a-SiO2 with a surface OH coverage of 4.1 per nm², MoCl5 adsorbed on a full inhibitor layer of butylphosphonic acid (bound by BuPO3H2 + OH* → PC4H10O3* + H2O; 3.4 per nm²), less one molecule per cell,, 1.45 nm² periodic slab, gas held at 10 Pa by transition-state theory on rev-vdW-DF2//r2SCAN+rVV10 (remark: not checked against measurements; one patch of a glass that a learned potential made; the slab has a lower form; with estimated vibrations) → log10 of the equilibrium fractional coverage by the intact molecule at 400 °C, ignoring reactions -2.5
amorphous Si3N4 film surface with NH2 and NH site densities of 4.3 and 4.3 nm⁻², respectively, HfI4 adsorbed on a full inhibitor layer of acetic acid (bound by AcOH + NH2* → C2H3O2* + NH3; 4.3 per nm²), 1.16 nm² periodic slab, gas held at 10 Pa by transition-state theory on rev-vdW-DF2//r2SCAN+rVV10 (remark: not checked against measurements; one patch of a glass that a learned potential made; the slab has a lower form; with estimated vibrations) → log10 of the equilibrium fractional coverage by the intact molecule at 250 °C, ignoring reactions -4.9